DFT results

| compound | space group | system | theory | remark | ionisation energy [eV] |
|---|---|---|---|---|---|
| VSiO3(001) | C2/c | 5.0 Å thick film | r²SCAN | not the ground state | 4.51 |
| Sn2Te5(100) | C2/m | 5.8 Å thick film | HSE06 | - | 4.98 |
| CdNaSbS3(001) | C2/c | 16.5 Å thick film | HISS | - | 5.67 |
| SnPbSSe(010) | P21/m | 6.3 Å thick film | HSE06 | - | 4.72 |